DFT results

* monoclinic ZrNbTi$_{2}$Si$_{4}$ (zirconium niobium titanium silicide) (Pm): r2SCAN average nearest-neighbor distance at the 7-coordinate Nb site 2.651 Å
* monoclinic NbTi$_{3}$Si$_{4}$ (niobium titanium silicide) (Pm): r2SCAN average nearest-neighbor distance at the 7-coordinate Nb site 2.645 Å
* monoclinic intermetallic NiNb (P2$_{1}$/m): PBEsol average nearest-neighbor distance at the 7-coordinate Nb site 2.631 Å